{"compound": "γ-SnF2", "space_group": "P41212", "method": "HSE06", "calculated band gap [eV]": 4.17}
{"compound": "orthorhombic Pd3Pb2S2", "space_group": "Cmmm", "method": "PBE", "density [g/cm³]": 8.53, "energy above competing phases [meV/atom]": 133, "cohesive energy [eV/atom]": 3.60, "states at Fermi level [per eV per atom]": 0.26, "expt.": "Pd3Pb2S2 (laflammeite, monoclinic): density 9.41 g/cm³ (natural mineral, calculated from X-ray cell)"}
{"compound": "rhombohedral Sr2PI", "space_group": "R-3m", "method": "r²SCAN+rVV10", "volume [Å³ per atom]": 34.1}
{"compound": "tetragonal Ti3Mn2", "space_group": "I4/mmm", "method": "r2SCAN", "density [g/cm³]": 5.90, "energy above competing phases [meV/atom]": 23, "cohesive energy [eV/atom]": 4.18, "states at Fermi level [per eV per atom]": 0.79}
{"compound": "tetragonal GaNbO4", "space_group": "I41md", "method": "r2SCAN", "calculated band gap [eV]": 2.38}
{"compound": "Hf3Ir2Pt13Sn2", "space_group": "P4/mmm", "method": "PBE", "net moment [μB per atom]": 0.00}
{"compound": "Ni6Cd2B", "space_group": "Fm-3m", "method": "PBEsol", "net moment [μB per atom]": 0.00}
{"compound": "monoclinic ordered Cs0.5Rb0.5Au", "space_group": "C2/c", "system": "compare: mixture", "method": "PBE", "volume in PBE [Å³ per atom]": 40.02, "formation energy in PBE [eV per atom]": -0.289}
{"compound": "Sc7NCl12", "space_group": "R-3", "method": "r²SCAN+rVV10", "remark": "the magnetic order is undecided", "largest atomic moment [μB]": 0.26, "magnetisation [T]": 0.00, "size of the spin polarisation at Fermi level [%]": 56, "lead of parallel spins over the best other order [meV per magnetic atom]": 2.5}
{"compound": "vacancy-ordered double perovskite Cs2TiI6", "method": "r²SCAN+rVV10", "electron mass in the lightest direction [mₑ]": 2.05, "electron mass in the heaviest direction [mₑ]": 2.05, "density-of-states mass of the electrons [mₑ]": 5.53, "electrons' distance to the next band at their edge [eV]": 0.37, "electrons' least distance to the next band, among the states near their edge [eV]": 0.00, "hole mass in the lightest direction [mₑ]": 1.09}
{"compound": "tetragonal CaNi4Sn2", "space_group": "I4/mcm", "method": "r2SCAN", "volume [Å³ per atom]": 16.3}
{"compound": "tetragonal CeZr2O6", "space_group": "P42/nmc", "method": "r2SCAN", "net moment [μB per atom]": 0.00}
{"compound": "hexagonal Ta2ZnC", "space_group": "P63/mmc", "method": "r2SCAN", "density [g/cm³]": 12.82, "energy above competing phases [meV/atom]": 76, "cohesive energy [eV/atom]": 6.70, "states at Fermi level [per eV per atom]": 0.23}
{"compound": "hexagonal Mn3Ru3SiAs2", "space_group": "P-62m", "method": "r2SCAN", "density [g/cm³]": 8.34, "cohesive energy [eV/atom]": 4.85, "states at Fermi level [per eV per atom]": 0.08}
{"compound": "monoclinic YAu2Al2", "space_group": "C2/m", "system": "treated as non-magnetic", "method": "r2SCAN", "volume [Å³ per atom]": 20.6}
{"compound": "Na2Mn(SO4)F2", "space_group": "C2/m", "method": "r2SCAN", "largest atomic moment [μB]": 4.11, "magnetisation [T]": 0.00, "lead of parallel spins over the best other order [meV per magnetic atom]": -5}
{"compound": "orthorhombic HBO2", "space_group": "P212121", "method": "r2SCAN", "density [g/cm³]": 2.58, "energy above competing phases [meV/atom]": 34, "cohesive energy [eV/atom]": 5.53, "expt.": "HBO2 (cubic, P-43n): density 2.487 g/cm³ (single crystal)"}
{"compound": "monoclinic BaPb2O3", "space_group": "Cm", "method": "rev-vdW-DF2", "energy of formation [eV per atom]": -1.66}
{"compound": "hexagonal Ac3HfAs5", "space_group": "P-62m", "method": "r2SCAN", "energy above competing phases [meV/atom]": 27, "states at Fermi level [per eV per atom]": 0.20}
{"compound": "monoclinic Na3Mo2Br9", "space_group": "Cm", "method": "r²SCAN+U", "volume [Å³ per atom]": 31.1}
{"compound": "ThCr2Si2-type SrCo2P2", "space_group": "I4/mmm", "method": "r2SCAN", "remark": "the magnetic order is undecided", "largest atomic moment [μB]": 0.59, "magnetisation [T]": 0.16, "size of the spin polarisation at Fermi level [%]": 29, "lead of parallel spins over the best other order [meV per magnetic atom]": 2}
{"compound": "Pd2PtCu", "space_group": "P42/mmc", "method": "r2SCAN", "volume [Å³ per atom]": 14.3}
{"compound": "monoclinic Rb3Mn2Fe2S6", "space_group": "C2/m", "method": "r2SCAN", "net moment [μB per atom]": 0.00}
{"compound": "hexagonal CaCuSi", "space_group": "P63/mmc", "method": "r2SCAN", "size of the spin polarisation at Fermi level [%]": 46, "lead of parallel spins over the best other order [meV per magnetic atom]": 3}
{"compound": "Mg2TeSe", "space_group": "Cmmm", "method": "HSE06+D3", "calculated band gap [eV]": 3.44}
{"compound": "tavorite Fe(SO4)F", "space_group": "C2/c", "method": "r²SCAN+U+rVV10", "density [g/cm³]": 3.36}
{"compound": "Y2WO6", "space_group": "P2/c", "method": "r²SCANh", "net moment [μB per atom]": 0.00}
{"compound": "rhombohedral Ba2CuAuO2", "space_group": "R-3m", "method": "r2SCAN", "volume [Å³ per atom]": 26.0}
{"compound": "orthorhombic ordered Ba1.5Ca1.5Sb2", "space_group": "Pmc21", "method": "r2SCAN", "volume [Å³ per atom]": 38.9}
{"compound": "tetragonal Hf2Ni2Al", "space_group": "P4/mbm", "method": "r2SCAN", "volume [Å³ per atom]": 15.8}
{"compound": "triclinic K13Fe4O17", "space_group": "P-1", "method": "r²SCAN+U", "largest atomic moment [μB]": 2.33}
{"compound": "L10 FeNi", "space_group": "P4/mmm", "system": "transition: Curie", "method": "PBE force theorem", "Curie-Weiss temperature by the force theorem [K]": 1557, "magnon bandwidth by the force theorem [meV]": 351, "spin-wave stiffness by the force theorem [meV Å²]": 546, "expt.": "Fe0.5Ni0.5 (alloy, Fm-3m): spin-wave stiffness 200 meV Å² (293 K)"}